Calculated properties

At the GGA-PBE level, tetragonal Bi2 Ca1 Co1 Ni1 (I-4m2, #119) shows a density of states within about 0.2 eV of the Fermi energy of 0.857 states/eV per atom, a degree of spin polarisation around EF of -40.49 % and a maximum local spin moment of 0.798 μ_B.